Q: What does rev-vdW-DF2 give for one Pd atom replacing an Ni atom in the topmost plane of the spin-polarized, ferromagnetic Ni(100) surface?
A: The h_Pd above the clean-surface top atomic plane is 0.25 Å, the off-center displacement of Pd is 0.25 Å, the shortest Pd–Ni distance is 2.53 Å, the Bader charge of the palladium atom is -0.27 e, the Δm_tot of the slab is -0.3 μB and the greatest distance moved by a host atom is 0.05 Å.